Calculated properties

Experiment gives CuGaSe2 (I-42d) an electron affinity of 4 eV. When a chalcopyrite copper gallium selenide(110) slab (7.9 Å thick) is calculated with LDA, the electron affinity is 4.08 eV.